First-principles data

Within r2SCAN+D4, Ta<sub>9</sub>S (P4/nmm) is found to have a density ρ of 15.54 g/cm^3, an energy relative to competing phases of 22 meV/atom and a density of states at the Fermi energy of 0.98 per eV per atom.

Hf<sub>9</sub>K<sub>2</sub>N<sub>12</sub> (C2/m) was studied in r2SCAN, where its ΔE<sub>f</sub> equals -1.72 eV/atom.

Ga<sub>2</sub>W (Cmcm) was studied in r2SCAN, where its bulk modulus B<sub>0</sub> equals 179 GPa.

Sc<sub>6</sub>Cs<sub>2</sub>S<sub>9</sub> (P-31m) was studied in r2SCAN+rVV10, where its modulus of elasticity in shear equals 31 GPa and its Young's modulus of elasticity equals 78 GPa.

Ti<sub>3</sub>CoO<sub>7</sub> (P-1) was studied in r2SCAN, where its maximum on-site magnetic moment equals 2.48 μ_B, its magnetization equals 0.00 T and its energy of the lowest non-ferromagnetic order relative to the ferromagnetic state equals -8 meV per magnetic atom.

Within PBEsol, Ti<sub>5</sub>BSb<sub>3</sub> (P6<sub>3</sub>/mcm) is found to have a calculated band gap of 0.00 eV.

Within r2SCAN+rVV10, InZnY<sub>3</sub>CaSe<sub>8</sub> (Pmc2<sub>1</sub>) is found to have a density ρ of 4.72 g/cm^3, an energy relative to competing phases of 23 meV/atom and a cohesive energy of 4.66 eV/atom.

Cs2Zr27Bi18N18 (P3m1) was studied in r2SCAN, where its bulk modulus B<sub>0</sub> equals 39 GPa.

MnTcO5 (I-4) was studied in r2SCAN, where its Wulff-shape surface energy Σγ_hkl A<sub>hkl</sub>/ΣA_hkl equals 0.27 J m⁻², its relative area of the most exposed facet family in the Wulff construction equals 63 %, its flatness of the equilibrium crystal habit equals 1.19, its degree of elongation of the equilibrium particle shape equals 1, its degree of sphericity of the equilibrium crystal habit equals 0.91 and its formation energy ΔE<sub>f</sub> for a 5 nm crystallite equals -1.609 eV/atom.

Ti<sub>4</sub>Sc<sub>4</sub>TeO<sub>16</sub> (P-1) was studied in r2SCAN, where its ΔE<sub>f</sub> equals -3.24 eV/atom.

Within r2SCAN, GaAuMo<sub>4</sub>N<sub>2</sub> (P2/m) is found to have a net magnetic moment μ of 0.00 Bohr magnetons per atom.

Mo<sub>3</sub>Ge (P4/nmm) was studied in r2SCAN, where its bulk modulus B<sub>0</sub> equals 232 GPa.

ZnAl2S4 (Fd-3m) was studied in r2SCAN, where its density ρ equals 3.28 g/cm^3, its energy relative to competing phases equals -27 meV/atom and its cohesive energy equals 4.12 eV/atom. When it is measured, the density is 3.306 g/cm³ (spinel, calculated from lattice parameter).

Within r2SCAN, GaRa<sub>3</sub>N<sub>3</sub> (P6<sub>3</sub>/m) is found to have a ΔE<sub>f</sub> of -0.52 eV/atom.

Hf<sub>3</sub>Y<sub>4</sub>O<sub>12</sub> (P-1) was studied in r2SCAN, where its ΔE<sub>f</sub> equals -3.88 eV/atom.

Within r2SCAN+U, ordered Ba<sub>0.5</sub>Ca<sub>0.5</sub>F<sub>2</sub> (I4<sub>1</sub>/amd) is found to have a bulk modulus B<sub>0</sub> of 72 GPa.

Within PBEsol, YLuSeS (R3m) is found to have a net magnetic moment μ of 0.00 Bohr magnetons per atom.

Within r2SCAN, Ir<sub>2</sub>Rh<sub>5</sub>Ta<sub>4</sub>Hf<sub>2</sub>Sb<sub>7</sub> (C2) is found to have a density ρ of 11.31 g/cm^3, an energy relative to competing phases of 28 meV/atom and a cohesive energy of 5.87 eV/atom.

Within r2SCAN, the Sc<sub>7</sub>PtPdBi<sub>7</sub>Sr<sub>16</sub>O<sub>48</sub> (111) surface (P-1) (remark: may be polar) is found to have a surface energy σ of 1.32 J m⁻².

Within r2SCAN, AcTeF (P63/mmc) is found to have a modulus of elasticity in shear of 38 GPa and a Young's modulus of elasticity of 97 GPa.

Within r2SCAN+rVV10, ordered ZrNiGe<sub>0.75</sub>Si<sub>0.25</sub> (P-43m) is found to have an average volume per atom of 16.5 A^3/atom.

Within r2SCAN, the (11-2) surface of HfMo7 (C2/m) is found to have a work function Φ of 3.76 eV.

Within r2SCAN, Bi<sub>7</sub>Cs<sub>3</sub>O<sub>9</sub>Te<sub>3</sub> (P6<sub>3</sub>) is found to have an average volume per atom of 29.6 A^3/atom.

Within r2SCAN, Pt<sub>8</sub>Mo (I4/mmm) is found to have a density ρ of 20.04 g/cm^3, an energy relative to competing phases of -17 meV/atom, a cohesive energy of 5.87 eV/atom and a density of states at the Fermi energy of 0.99 per eV per atom.